DFT results

beta-AlLuB$_4$ by DFT (r2SCAN) => ΔE$_f$ -0.54 eV atom⁻¹
ZrRuO4 [I41md] by SevenNet-0 (machine-learned potential) => ΔE$_f$ -2.10 eV atom⁻¹
Cd$_2$P$_3$I [C2/c] by PBE+D3(BJ) (remark: doubtful: it includes the strain energy of another functional's geometry) => ΔE$_f$ -0.32 eV atom⁻¹
Cs$_4$BrCl$_3$ [Im$\bar{3}$m] by DFT (PBEsol) => ΔE$_f$ -1.98 eV atom⁻¹
Ti$_2$GeSiO$_8$ [C2] by r2SCAN+D3(BJ)-ATM (remark: doubtful: it includes the strain energy of another functional's geometry) => ΔE$_f$ -2.76 eV atom⁻¹
tin(II) fluoride [P4$_1$2$_1$2] by DFT (PBE) => ΔE$_f$ -2.27 eV atom⁻¹; vs lab value: SnF2 (monoclinic, C2/c): formation enthalpy = -649 kJ/mol
AlPO4 [P21] by DFT (PBEsol) => ΔE$_f$ -2.53 eV atom⁻¹; vs lab value: AlPO4 (phase not stated): formation enthalpy = -1733.8 kJ/mol (single crystal, 298 K)
GST124 [R3m], isolated sheet, 1 monolayer by DFT-LDA (remark: doubtful: it includes the strain energy of another functional's geometry) => ΔE$_f$ -0.05 eV atom⁻¹
Al$_4$Y$_3$LaO$_{12}$ [Im$\bar{3}$m] by DFT (r2SCAN) => ΔE$_f$ -3.54 eV atom⁻¹
Bi2Se3 [Pnma] by DFT-LDA => ΔE$_f$ -0.35 eV atom⁻¹; vs lab value: Bi2Se3 (R-3m): formation enthalpy = -140.2 kJ/mol (298 K)
3R-CaSi2 [R-3m] by DFT (PBEsol) => ΔE$_f$ -0.42 eV atom⁻¹; vs lab value: CaSi2 (C12, R-3m): formation enthalpy = -151 kJ/mol (298 K)
NiPdSi$_2$ [P2$_1$] by DFT (PBE) (remark: doubtful: it includes the strain energy of another functional's geometry) => ΔE$_f$ -0.32 eV atom⁻¹
PtGe$_4$ [P4/nbm] by DFT (PBEsol) => ΔE$_f$ -0.16 eV atom⁻¹
BiSbTe$_3$ [C2/m] by PET-MAD-S 1.6+D3(BJ) (machine-learned potential) => ΔE$_f$ -0.22 eV atom⁻¹
Pt$_4$Si$_3$Ge [Pm] by PET-OMat-S (machine-learned potential) => ΔE$_f$ -0.61 eV atom⁻¹
MoSeTe [P2$_1$/m], isolated sheet, 1 monolayer by PBE+D3(BJ) => ΔE$_f$ -0.33 eV atom⁻¹
titanium(II) sulfide [P$\bar{6}$m2] by DFT-LDA => ΔE$_f$ -1.82 eV atom⁻¹; vs lab value: TiS (P63/mmc): formation enthalpy = -65 kcal/mol (298 K)
Hg$_2$Mg$_3$S$_2$Te$_3$ [Cm] by SevenNet-0 (machine-learned potential) => ΔE$_f$ -0.67 eV atom⁻¹
Heusler Pd$_2$LiGe [Fm$\bar{3}$m] by WC (remark: doubtful: it includes the strain energy of another functional's geometry) => ΔE$_f$ -0.61 eV atom⁻¹
CdMg$_3$O$_4$ [P$\bar{4}$3m] by DFT (PBEsol) => ΔE$_f$ -2.21 eV atom⁻¹
Rb$_3$Cs$_3$O$_2$Br$_2$ [Fmmm] by MACE-MPA-0 (machine-learned potential) => ΔE$_f$ -1.36 eV atom⁻¹
body-centered tetragonal zinc(II) oxide by DFT (PBEsol) => ΔE$_f$ -1.46 eV atom⁻¹; vs lab value: ZnO (zincite, P63mc): formation enthalpy = -348 kJ/mol (298 K)
Hg$_2$Cd$_3$Te$_5$ [R3m] by PET-OMAD-S (machine-learned potential) => ΔE$_f$ -0.28 eV atom⁻¹
ZnCaMg$_4$Cl$_{12}$, isolated sheet by MACE-MPA-0 (machine-learned potential) => ΔE$_f$ -1.93 eV atom⁻¹